Simulation summary

Calculations on Ti2Sn2Te3SSe4 in P1 with PBEsol yield a bulk modulus K of 15 GPa. Calculations on Ti2HfBi in P4/mmm with PET-OMat-S (machine-learned potential) yield a bulk modulus K of 99 GPa. Calculations on Y₃AgAl₅ in P-62m with PBEsol yield a bulk modulus K of 84 GPa. With PET-OMAD-S (machine-learned potential), we obtain for CaTlSbBr₆ in P312 a bulk modulus K of 15 GPa. With HSE06, we obtain for magnesium boron nitride in P4/mmm a bulk modulus K of 126 GPa. With PBEsol, we obtain for Y₂GeS in R-3m a bulk modulus K of 79 GPa. With PBEsol, we obtain for LuAuO₂ in R-3m a bulk modulus K of 133 GPa. Calculations on ordered Ba₀.₅Sr₀.₅CuCrAs₂ in C222 with PBEsol yield a bulk modulus K of 64 GPa. With r²SCAN, we obtain for PtPd₂Mg in P4/mmm a bulk modulus K of 164 GPa. With PBEsol, we obtain for CaAlBiO in P63mc a bulk modulus K of 51 GPa. With HSE06, we obtain for YTiPt in P4/nmm a bulk modulus K of 113 GPa. Calculations on CuHg₂AlSe₃S in Cm with PBEsol yield a bulk modulus K of 63 GPa.